Calculated properties

Nb12PdGa3 (Pmmm) was studied in r2SCAN, where its R at λ = 450 nm equals 57 %, its R at λ = 550 nm equals 62 %, its R at λ = 633 nm equals 66 % and its R at λ = 650 nm equals 65 %.
Within r2SCAN, tetragonal Sc2MgAg2Au2In (P-4m2) is found to have a R at λ = 450 nm of 41 %, a R at λ = 550 nm of 45 %, a R at λ = 633 nm of 57 % and a R at λ = 650 nm of 60 %.
Within r2SCAN, monoclinic Ag5TeS6 (C2/m) is found to have a R at λ = 450 nm of 41 %, a R at λ = 550 nm of 40 %, a R at λ = 633 nm of 37 % and a R at λ = 650 nm of 37 %.
cubic Pd2CuSn (Fm-3m) was studied in r2SCAN, where its R at λ = 450 nm equals 32 %, its R at λ = 550 nm equals 52 %, its R at λ = 633 nm equals 60 % and its R at λ = 650 nm equals 61 %.